Computed values

1. W2Se3S (P-6m2): HSE06 + SOC undoped Seebeck coefficient (a, 600 K) -157 μV/K, undoped Seebeck coefficient (a, 900 K) -113 μV/K
2. Li2CdSiO4 (Pmn21), at 600 K: r2SCAN meta-GGA median free path (heat carriers) 25 nm, median speed (heat carriers) 2.6 km/s, median lifetime (heat carriers) 8.6 ps